Simulation summary

| formula | symmetry | system | theory | remark | result |
|---|---|---|---|---|---|
| InGaSSe | P3m1, #156 | +1.5% isotropic strain within the (0001) plane | HSE06@PBE | - | theoretical E_g^dir 1.130 eV |
| YAlO₃ | I4/mcm, #140 | - | mBJ | - | directional harmonic mean hole mass ⟨1/m_h*⟩⁻¹ 2.286 m_0 |
| Fe₂ZrO₄ | Fd3̄m, #227 | - | PET-OMat-S (machine-learned potential) | - | lowest zone-center optical phonon frequency (negative if imaginary) 132.3 cm⁻¹ |
| LiWO3 | Pm-3m | - | LAK | doubtful: it includes the strain energy of another functional's geometry | E_form -2.24 eV/atom |